crystal  symmetry  case  functional  substitution energy [eV]
Y5Rh2Ag  Fmmm, no. 69  substitutional Cu on the Ag site, 1 of 4 replaced  r²SCAN  0.5
CaPd2GeSi  I4mm, no. 107  substitutional Sn on the Si site, 1 of 5 replaced  GGA-PBEsol  0.6
Nb2Mn3Rh  P63/mmc, no. 194  substitutional Cu on the Rh site, 1 of 6 replaced  GGA-PBEsol  0.9
TaIrSi  Pnma, no. 62  substitutional Pb on the Ir site, 1 of 8 replaced  MACE-MPA-0 (machine-learned potential)  5.4